First-principles data

## Ca<sub>3</sub>Au<sub>7</sub>Sn<sub>2</sub>Ge<sub>2</sub> in Imm2
r2SCAN, with independent particles results
film's extinction coefficient k at 248 nm: 1.90
film's refractive index n at 248 nm: 1.43

## pyrochlore cadmium pyroniobate
r2SCAN with the gap of HSE06, with independent particles results
film's extinction coefficient k at 248 nm: 1.17
film's refractive index n at 248 nm: 3.72

## LaAgO<sub>3</sub> in R-3c
r2SCAN, with independent particles results
film's extinction coefficient k at 248 nm: 0.28
film's refractive index n at 248 nm: 1.76

## PtCdBi in F-43m
r2SCAN+rVV10, with independent particles results
film's extinction coefficient k at 248 nm: 1.87
film's refractive index n at 248 nm: 1.71

## Ni<sub>2</sub>PdO<sub>4</sub> in Cmmm
r2SCAN+U with the gap of HSE06, with independent particles results
film's extinction coefficient k at 248 nm: 1.42
film's refractive index n at 248 nm: 3.12

## ordered Sr<sub>0.5</sub>Ca<sub>0.5</sub>Te in R-3m
r2SCAN with the gap of HSE06, with independent particles results
film's extinction coefficient k at 248 nm: 1.39
film's refractive index n at 248 nm: 2.82

## WSi<sub>2</sub>N<sub>4</sub> in P6<sub>3</sub>/mmc
r2SCAN with the gap of HSE06, with independent particles results
film's extinction coefficient k at 248 nm: 1.06
film's refractive index n at 248 nm: 2.80

## B2 CoAl in Pm-3m
r2SCAN, with independent particles results
film's extinction coefficient k at 248 nm: 1.44
film's refractive index n at 248 nm: 3.18

## chalcopyrite lithium aluminum telluride
r2SCAN+rVV10 with the gap of HSE06, with independent particles results
film's extinction coefficient k at 248 nm: 1.50
film's refractive index n at 248 nm: 3.40

## Ba<sub>3</sub>HfTa<sub>2</sub>S<sub>9</sub> in P6<sub>3</sub>/mmc
r2SCAN with the gap of HSE06, with independent particles results
film's extinction coefficient k at 248 nm: 1.47
film's refractive index n at 248 nm: 2.38

## Hf<sub>2</sub>Al<sub>4</sub>C<sub>5</sub> in R-3m
r2SCAN, with independent particles results
film's extinction coefficient k at 248 nm: 1.39
film's refractive index n at 248 nm: 3.06

## defect chalcopyrite zinc indium selenide
r2SCAN+rVV10 with the gap of HSE06, with independent particles results
film's extinction coefficient k at 248 nm: 1.20
film's refractive index n at 248 nm: 2.99

## InNb<sub>2</sub>O<sub>6</sub> in P4<sub>2</sub>/mnm
r2SCAN, with independent particles results
film's extinction coefficient k at 248 nm: 1.38
film's refractive index n at 248 nm: 2.71

## Tl<sub>2</sub>Ti<sub>2</sub>O<sub>7</sub> in Pnma
r2SCAN with the gap of HSE06, with independent particles results
film's extinction coefficient k at 248 nm: 1.60
film's refractive index n at 248 nm: 2.79

## Y<sub>6</sub>C<sub>2</sub>O<sub>2</sub>N in C2/m
r2SCAN, with independent particles results
film's extinction coefficient k at 248 nm: 0.98
film's refractive index n at 248 nm: 2.27

## In2Ti5O12 in C2/m
r2SCAN with the gap of HSE06, with independent particles results
film's extinction coefficient k at 248 nm: 1.08
film's refractive index n at 248 nm: 2.98

## Cu5Co4AlO10 in R-3m
r2SCAN+U with the gap of HSE06, with independent particles results
film's extinction coefficient k at 248 nm: 1.63
film's refractive index n at 248 nm: 2.81

## RbInTe<sub>2</sub> in I4/mcm
r2SCAN+rVV10 with the gap of HSE06, with independent particles results
film's extinction coefficient k at 248 nm: 1.34
film's refractive index n at 248 nm: 2.83

## bismuth chloride in R-3c
r2SCAN with the gap of HSE06, with independent particles results
film's extinction coefficient k at 248 nm: 1.05
film's refractive index n at 248 nm: 2.71

## WRuB6 in Imm2
r2SCAN, with independent particles results
film's extinction coefficient k at 248 nm: 2.37
film's refractive index n at 248 nm: 2.31

## Hg<sub>5</sub>Al<sub>2</sub>Te<sub>8</sub> in I-4m2
r2SCAN with the gap of HSE06, with independent particles results
film's extinction coefficient k at 248 nm: 1.63
film's refractive index n at 248 nm: 2.44

## CuVO<sub>3</sub> in R3c
r2SCAN+U with the gap of HSE06, with independent particles results
film's extinction coefficient k at 248 nm: 1.22
film's refractive index n at 248 nm: 2.78

## BaOsIrB2 in Fdd2
r2SCAN, with independent particles results
film's extinction coefficient k at 248 nm: 1.77
film's refractive index n at 248 nm: 2.18

## LaBiO2Te in Cmcm
r2SCAN with the gap of HSE06, with independent particles results
film's extinction coefficient k at 248 nm: 2.03
film's refractive index n at 248 nm: 2.28